## restructured amorphous Si3N4 surface with F and NH, at a HF coverage of 0.9 nm⁻², 1.16 nm² cell
r2SCAN+rVV10 results
remark: a rebuilt layer, which a real surface needn't reach; from a provisional projection; one patch of a glass that a learned potential made
back-bond strength as mean ICOHP before modification, Si–N bonds that stay intact at surface Si bonding to 1 added F: -7.52 eV
ICOHP_avg,after of retained Si–N back bonds for surface Si coordinated by 1 added F: -8.15 eV